Q: What does r²SCAN give for a Ga atom (bonded to 4 O at 1.82 to 1.93 Å) in amorphous phase of InGaZnO4 (3 K/ps quench) (defect-free quenched configuration #4) (remark: such values missed their lab check; a learned potential made the glass; the sign means little, as η is near 1)?
A: The ⁷¹Ga C_Q is 11.3 MHz and the EFG asymmetry parameter η is 0.97.